Crystal, Symmetry, System, Functional, Result
VMoRh10, Imm2, -, HSE06, DOS within ~0.4 eV of EF 0.788 states/eV per atom
CoAu3In3Sn, Pmm2, spins ferromagnetic, LDA, DOS within ~0.4 eV of EF 0.562 states/eV per atom; spin polarisation near the Fermi level -18.86 %; largest on-site spin moment 0.540 μ_B
Au₂CuAlTe₄, "Aem2, orthorhombic", at 0.5 GPa, rMS-RPBEl, DOS within ~0.4 eV of EF 0.516 states/eV per atom
La₄BiAs₂Te, "P1̄, triclinic", -, PBEsol, DOS within ~0.4 eV of EF 0.326 states/eV per atom; energy relative to the P2/m ordering 32.28 meV/atom